Simulation summary

| Formula | System | Method | Remark | Result |
|---|---|---|---|---|
| NH3 on IrAl(110) with mixed Al/Ir termination | 1.02 nm² cell | RPBE//rev-vdW-DF2 | not checked against measurements; lies above a mixture of thinner and denser layers in rev-vdW-DF2 | mean adsorption energy per adsorbate (negative if bound) (6.8 per nm²) 0.14 eV |
| bare W(110) surface | reacted AlMe3 (split into CH3Al (on W) and 2 × CH3 (on W)), coverage 0.88 per nm² | r²SCAN on r²SCAN+rVV10 geometries | other products may be lower | work function with the adsorbate 4.28 eV |
| hydroxylated α-cristobalite SiO2(101) (single silanols, 4.9 OH/nm²) | surface O atom (bonded to Si, and to Al of the adsorbate; 0.3 Å below the adsorbate-free surface's top heavy atom) beside the adsorbed product of the step O-SiMe3* + Al2Me6 → O-Al2Me5* + SiMe4 (earlier: SiMe3(NMe2) binds at O-H and loses NMe2 as HNMe2), coverage 0.61 per nm² | r²SCAN+rVV10 | the product may have lower forms | bond length O-Si 1.59 Å; bond length O-Al (to the adsorbate) 1.74 Å |
| bare Ru(0001) | surface Ru atom (bonded to 9 Ru, and to C of the adsorbate; level with the adsorbate-free surface's top heavy atom; one of 3 alike) beside reacted ZnMe2 (split into CH3Zn (on Ru) and CH3 (on Ru)), coverage 0.99 per nm² | RPBE ΔSCF on r²SCAN+rVV10 geometries | its lab check passed, but had no case like this; other products may be lower | core-level Ru 3d5/2 binding energy (from the Fermi level, calibrated to one measured line) 279.79 eV; core-level Ru 3d5/2 binding-energy shift (relative to the substrate's own line) -0.21 eV |
| Hf0.5Zr0.5O2:Ca (Pca2₁, 3.12% cation-site substitution, 1.56% of O sites vacant for charge balance) | (001) film at -3% biaxial strain, one quasi-random Zr16Hf15CaO63 cell, single domain, axis 1 the long one and 3 along the polarization as counted from fluorite | r²SCAN+rVV10 | not checked against measurements | elastic constant C11 460 GPa; elastic constant C22 387 GPa; elastic constant C33 430 GPa; elastic constant C23 160 GPa; elastic constant C13 154 GPa; elastic constant C12 222 GPa |
| Ge(100)-(2×1) surface made up of H–Ge–Ge–OH dimers with all OH groups on one side of the row | band of the skeletal bend at Hf bonded to three N and O (mixed with the motion of the slab's own bonds; Hf-O stretch of O bonded to Ge and Hf; one mode per cell) at the reacting site after the step O-H* + Hf(NEtMe)4 → O-Hf(NEtMe)3* + HNEtMe, 1.3 nm² cell | DFT-PBEsol | not checked against measurements; the product may have lower forms | infrared intensity (per cell, field normal to the surface) 1.6 km/mol |
| a-InGaO (In:Ga = 3:1) | O atom (bonded to 3 In and 1 Ga; 2.81 Å from the defect) at an O vacancy holding one H (charge -1; as H on metal; the missing O was bonded to 3 In and 1 Ga; nearest metals In at 2.0 Å, Ga at 2.1 Å, In at 2.5 Å, In at 3.3 Å and In at 3.6 Å) | HSE06 on r²SCAN geometries | such values missed their lab check; a learned potential made the glass; it may ionize in a larger cell; metals trap two of the electrons, and in HSE06 such forms are almost never as stable as charge +1; includes a lasting rearrangement of the glass | quadrupole coupling C_Q of ¹⁷O 2.74 MHz |
| dissociative attachment process e + IrOI → I + IrO⁻ in the gas phase | - | PBE0-D3(BJ)//ωB97X-D3(BJ) | not checked against measurements; a ground state's spin is unsure | thermochemical threshold energy at 0 K 0.84 eV |
| amorphous Ga-Zn oxide (Ga:Zn = 2:1) | O atom (neighbours Ga at 1.88 Å (which has 3 O), Ga at 1.89 Å (4 O), Zn at 2.09 Å (4 O); 3.22 Å from the defect) at an O vacancy (charge +1; the missing O was bonded to 2 Ga and 1 Zn; nearest metals Ga at 1.9 Å, Zn at 2.3 Å, Ga at 2.4 Å, Ga at 2.9 Å and Ga at 3.3 Å) | HSE06 on r²SCAN geometries | a learned potential made the glass; this form is never the stable one in HSE06 | net s spin on the atom (in its PAW sphere) 0.004 electrons; net p spin on the atom (in its PAW sphere) 0.051 electrons |
| the gas-phase reaction SiH3(NEtMe) → SiH3 + NEtMe | - | PBE0-D3(BJ) | - | Si-N distance to the leaving ligand in the reactant 1.716 Å; total Wiberg-Mayer bond order to the leaving ligand 0.89; relaxed force constant of the bond that breaks 422 N/m; Bader charge on the leaving ligand in the reactant -0.77 e; electronic dissociation energy to unrelaxed fragments 380 kJ/mol |
| the gas-phase dissociative electron attachment e⁻ + ZnMeF → ZnMe + F⁻ | - | PBE0-D3(BJ)//ωB97X-D3(BJ) | not checked against measurements | thermochemical threshold energy at 0 K 2.14 eV |
| pair of neutral He and Kr atoms in vacuum | lowest electronic state found, head-on collision, by centre-of-mass energy | scalar-relativistic r²SCAN | this method missed its lab check on noble gases' repulsion below 80 eV | distance of closest approach (at 1000 eV) 0.2414 Å; distance of closest approach (at 3000 eV) 0.1377 Å |